DFT results

tetragonal (P42/nmc) phase of HfO₂ doped with Ba on 3.12% of cation sites, with 1.56% of the O sites vacant for charge compensation, film constrained in plane to the (111) net of the polar phase, biaxially strained by -3%, own lowest-energy orientation, alloy modeled by one Hf₃₁BaO₆₃ SQS by r2SCAN+rVV10 (remark: the tetragonal cell is distorted, and is tetragonal only on average) → mean q_B(Ba) 1.53 e, mean q_B(Hf) 2.72 e, mean q_B(O) -1.36 e
P21/c monoclinic phase of ZrO₂ with Ba dopants at 3.12% of cation sites and charge-neutralizing O vacancies at 1.56% of sites, film constrained in plane to the (001) net of the polar phase, biaxially strained by -3%, own lowest-energy orientation, alloy modeled by one Zr₃₁BaO₆₃ SQS by r2SCAN+rVV10 → mean q_B(Ba) 1.52 e, mean q_B(Zr) 2.67 e, mean q_B(O) -1.34 e